Simulation summary

DFT (r2SCAN) gives KAgGeF6 (P312) a STH binding energy of 1.70 eV and a position of the hole polaron level relative to the valence band edge of 3.62 eV.

DFT (r2SCAN) predicts that LiO₈Pa₃ (I4/mmm) has a STH binding energy of 0.19 eV and a position of the hole polaron level relative to the valence band edge of 0.92 eV.

r2SCAN+rVV10 predicts that BaF₆Ge (R3̄) has a STH binding energy of 1.46 eV, a position of the hole polaron level relative to the valence band edge of 3.66 eV and an activation energy for hole hopping of 0.05 eV.

r2SCAN+rVV10 predicts that Ca5YWO5NF6 (P1) has a STH binding energy of 0.85 eV and a position of the hole polaron level relative to the valence band edge of 2.24 eV.

DFT (r2SCAN) predicts that Na23AuSi12O36 (P1) has a STH binding energy of 1.32 eV and a position of the hole polaron level relative to the valence band edge of 3.17 eV.

DFT (r2SCAN) gives InAs3O9 (Cc) a STH binding energy of 0.92 eV and a position of the hole polaron level relative to the valence band edge of 2.21 eV.

DFT (r2SCAN) gives Li₂O₄PbSi (I4̄2m) a STH binding energy of 0.34 eV and a position of the hole polaron level relative to the valence band edge of 1.48 eV.

DFT (r2SCAN) predicts that ordered Sr₀.₂₅Ca₀.₇₅O (Cmmm) has a STH binding energy of 0.31 eV and a position of the hole polaron level relative to the valence band edge of 1.09 eV.

DFT (r2SCAN) predicts that AlTaO4 (P2/c) has a STH binding energy of 0.68 eV and a position of the hole polaron level relative to the valence band edge of 1.99 eV.

DFT (r2SCAN) gives Mg11Ga18S36 (P1) a STH binding energy of 0.49 eV and a position of the hole polaron level relative to the valence band edge of 1.38 eV.

DFT (r2SCAN) gives Ca2Sc2O5 (Cmcm) a STH binding energy of 0.65 eV and a position of the hole polaron level relative to the valence band edge of 1.81 eV.

DFT (r2SCAN) predicts that HfK₂O₃ (Pnma) has a STH binding energy of 0.69 eV, a position of the hole polaron level relative to the valence band edge of 2.18 eV and an O-site self-trapped hole (STH) level above the valence band edge of 2.18 eV.

r2SCAN+rVV10 predicts that (NH₄)₂Cd(NH₃)₂(C₂O₄)Cl₂ (P1̄) has a STH binding energy of 1.47 eV and a position of the hole polaron level relative to the valence band edge of 3.53 eV.

DFT (r2SCAN) predicts that Ba₂K₂O₆ (C2/m) has a STH binding energy of 0.95 eV and a position of the hole polaron level relative to the valence band edge of 2.22 eV.

DFT (r2SCAN) predicts that OSr (P6₃/mmc) has a STH binding energy of 0.49 eV and a position of the hole polaron level relative to the valence band edge of 1.56 eV.

DFT (r2SCAN) predicts that Fr₂O₉Si₄ (P6₃/m) has a STH binding energy of 0.58 eV and a position of the hole polaron level relative to the valence band edge of 1.93 eV.

DFT (r2SCAN) predicts that Hf₂O₈SnTi (P2) has a STH binding energy of 0.70 eV and a position of the hole polaron level relative to the valence band edge of 1.93 eV.

DFT (r2SCAN) predicts that Cu₂O₄S (Fddd) has a STH binding energy of 0.16 eV and a position of the hole polaron level relative to the valence band edge of 0.46 eV.

DFT (r2SCAN) gives Al₂CuLiS₄ (I4̄) a STH binding energy of 0.17 eV and a position of the hole polaron level relative to the valence band edge of 0.39 eV.

DFT (r2SCAN) predicts that Al₃Ge₃HNa₄O₁₃ sodalite (R3c) has a STH binding energy of 1.61 eV and a position of the hole polaron level relative to the valence band edge of 3.20 eV.

DFT (r2SCAN) predicts that ordered Cd₀.₂₅Zn₀.₇₅O (Pmn2₁) (remark: no self-trapped carrier was found) has a STH binding energy of 0.00 eV.

r2SCAN+rVV10 gives KAs3O5 (C2/m) a STH binding energy of 0.83 eV and a position of the hole polaron level relative to the valence band edge of 1.93 eV.

r2SCAN+rVV10 gives KSi₁₈C₁₈H₁₂Br (P312) a STH binding energy of 0.01 eV and a position of the hole polaron level relative to the valence band edge of 0.16 eV.

DFT (r2SCAN) predicts that ordered Mg₀.₅Zn₀.₅S (I4̄2d) (remark: no self-trapped carrier was found) has a STH binding energy of 0.00 eV.

DFT (r2SCAN) gives BeF₄Hg (Cmcm) a STH binding energy of 0.96 eV and a position of the hole polaron level relative to the valence band edge of 2.42 eV.

DFT (r2SCAN) gives CO₂-V a STH binding energy of 0.72 eV and a position of the hole polaron level relative to the valence band edge of 2.41 eV.

DFT (r2SCAN) gives Al₂BeGe₂O₈ (I4₁/acd) a STH binding energy of 0.73 eV and a position of the hole polaron level relative to the valence band edge of 2.20 eV.

r2SCAN+rVV10 predicts that O₄SSn (Pnma) has a STH binding energy of 0.80 eV and a position of the hole polaron level relative to the valence band edge of 2.47 eV.

r2SCAN+rVV10 predicts that Cl₈CsK₃Sn₂ (P1) has a STH binding energy of 1.40 eV and a position of the hole polaron level relative to the valence band edge of 2.90 eV.

r2SCAN+rVV10 gives normal spinel Al₂MgO₄ a STH binding energy of 0.66 eV and a position of the hole polaron level relative to the valence band edge of 2.06 eV.

r2SCAN+rVV10 gives NaCaHO (Cm) a STH binding energy of 0.81 eV and a position of the hole polaron level relative to the valence band edge of 1.86 eV.

DFT (r2SCAN) predicts that AlVO4 (Cmcm) has a STH binding energy of 0.15 eV and a position of the hole polaron level relative to the valence band edge of 0.80 eV.